Simulation summary

ScBO3(10-11) (R-3c)/Si2N2O(110) (Cmc21) interface; r2SCAN+rVV10; work of separation 1.77 J/m²; shortest distance across 1.62 Å; interface dipole -1.37 eV